First-principles data

## Ti4ZrSe10 (space group P-3m1)
rev-vdW-DF2 results
enthalpy of formation: -1.18 eV/atom

## NpS<sub>2</sub> (space group P4/nmm, tetragonal)
mBEEF results
remark: doubtful: it includes the strain energy of another functional's geometry
enthalpy of formation: -0.98 eV/atom

## Cd<sub>5</sub>Hg<sub>2</sub>Te<sub>7</sub> (space group R3m, rhombohedral)
GGA-PBEsol results
enthalpy of formation: -0.31 eV/atom

## Ta2MoSi2C5 (space group P3m1), P3m1 order with 36% unlike pairs
rMS-RPBEl results
remark: doubtful: it includes the strain energy of another functional's geometry
enthalpy of formation: 0.16 eV/atom

## Nb<sub>2</sub>Pt<sub>2</sub>S<sub>7</sub>Te (space group Pm, monoclinic)
rVV10 results
enthalpy of formation: -0.65 eV/atom

## Ca<sub>2</sub>MgSe<sub>7</sub>Si<sub>2</sub> (space group P-42<sub>1</sub>m, tetragonal)
GGA-PBEsol results
enthalpy of formation: -1.04 eV/atom

## Nb3Sn2 (space group P4/mbm)
r2SCAN-L results
remark: doubtful: it includes the strain energy of another functional's geometry
enthalpy of formation: 0.08 eV/atom

## B<sub>4</sub>Co<sub>2</sub>Nb (space group Immm, orthorhombic)
GGA-PBEsol results
enthalpy of formation: -0.60 eV/atom

## MoPt<sub>12</sub> (space group Im-3, cubic)
PET-OMat-S (machine-learned potential) results
enthalpy of formation: -0.06 eV/atom

## Hf2TiN (space group Cmmm)
RPA@r2SCAN results
enthalpy of formation: -0.81 eV/atom

## Ge<sub>6</sub>MoW<sub>2</sub> (space group C222, orthorhombic)
PET-OMAD-S (machine-learned potential) results
enthalpy of formation: -0.06 eV/atom

## RuTi<sub>3</sub> (space group Fm-3m, cubic)
LDA results
remark: doubtful
enthalpy of formation: -0.30 eV/atom

## Ge<sub>2</sub>IrY (space group Cmcm, orthorhombic)
GGA-PBEsol results
enthalpy of formation: -0.77 eV/atom

## In2AgAu3Sn3 (space group P3m1)
LDA results
remark: doubtful: it includes the strain energy of another functional's geometry
enthalpy of formation: -0.18 eV/atom

## La2V2C3 (space group C2/m)
GAM results
enthalpy of formation: 0.19 eV/atom

## Ag<sub>3</sub>CuSe<sub>2</sub> (space group R32, rhombohedral)
r²SCAN results
enthalpy of formation: -0.11 eV/atom

## ordered W<sub>0.5</sub>Mo<sub>0.5</sub>O<sub>3</sub> (space group P3m1, trigonal), P3m1 ordering, 67% unlike pairs
HSE06 results
enthalpy of formation: -2.01 eV/atom

## Ir<sub>6</sub>MnMo (space group P-6m2, hexagonal)
vdW-DF-cx results
remark: not the ground state; doubtful: it includes the strain energy of another functional's geometry
enthalpy of formation: -0.24 eV/atom

## Ir<sub>3</sub>Ti<sub>5</sub> (space group Im-3m, cubic)
r²SCAN results
enthalpy of formation: -0.80 eV/atom

## C11b HfPd<sub>2</sub>
RPA@PBEsol results
remark: doubtful: it includes the strain energy of another functional's geometry
enthalpy of formation: -0.83 eV/atom

## ordered InSb<sub>0.2</sub>As<sub>0.8</sub> (space group I4/mmm, tetragonal)
LAK results
remark: doubtful: it includes the strain energy of another functional's geometry
enthalpy of formation: -0.02 eV/atom

## BiNSe2F6 (space group Cmmm)
r2SCAN+D3(BJ) results
enthalpy of formation: -1.24 eV/atom

## Mn5Co (space group Pmmm)
SevenNet-l3i5 (machine-learned potential) results
enthalpy of formation: 0.09 eV/atom

## Hf<sub>4</sub>Se<sub>5</sub>SnTe<sub>5</sub> (space group P3m1, trigonal)
r2SCAN+rVV10 results
enthalpy of formation: -1.05 eV/atom